DFT results

We ran rev-vdW-DF2 on W3TiSi5 in Cm, no. 8 and found that its calculated band gap is 0.00 eV.
When ordered TiNiGe0.25Si0.75 in Pm, no. 6 is calculated with LDA, the volume is 12.6 Å³/atom.
When D022 TiAl3 is calculated with rSCAN, the density of states within about 0.2 eV of the Fermi level is 0.411 states/eV per atom and the mean Fermi velocity is 4.925 10⁵ m/s.
We ran SevenNet-0 (machine-learned potential) on Mg5CuO6 in C2/m, no. 12 and found that its volume is 9.7 Å³/atom.
We ran MACE-MPA-0 (machine-learned potential) on LiSbS2 in I41/amd, no. 141 (at 4 GPa) and found that its volume is 19.1 Å³/atom.
We ran PBEsol on Ge4WSnO8 in P2/m, no. 10 (remark: doubtful) and found that its mean distance from the W site to its 6 nearest neighbours is 2.019 Å.
When LaB6 in Pm-3m, no. 221 (+3% biaxial strain in the (001) plane, other dimensions held) is calculated with MS2, the calculated band gap is 0.00 eV.
We ran MACE-MPA-0 (machine-learned potential) on Ni3Pd in Fm-3m (remark: without LO-TO splitting) and found that its highest zone-center phonon frequency is 222 cm-1.
We ran PBE on MgZn3Cd2O6 in Cm, no. 8 (+1% biaxial strain in the (100) plane) and found that its mean electron effective mass is 0.13 m_e.
When CdHgTe2 in R3m (+4.5% uniaxial strain along [0001]) is calculated with PBEsol, the energy relative to the unstrained cell is 11.17 meV/atom and the uniaxial stress, positive in tension is 2.423 GPa.
When Nd3Ni3Bi4 in I-43d is calculated with PBE (remark: 4f levels left out), the calculated gap between filled and empty bands at the mesh's k-points, which can be wider than the band gap (0 if under 0.1 eV) is 0.00 eV.
We ran MS2 on Cd6ZnSeTe6 in Cm, no. 8 (remark: doubtful: it includes the strain energy of another functional's geometry) and found that its formation energy is -0.42 eV/atom.
We ran PBEsol on GaBAsSb in R3m, no. 160 and found that its formation energy is 0.22 eV/atom.
We ran revPBE on Al2TaNbS8 in C2 (+3% biaxial strain in the (001) plane) and found that its calculated smallest direct gap is 1.538 eV.
We ran PBE on HfC in P-6m2 and found that its energy relative to the P63mc structure is 211.4 meV/atom.
When Cs2NaInI6 in P4/mmm, no. 123 is calculated with PET-OMAD-S (machine-learned potential), the formation energy is -1.16 eV/atom.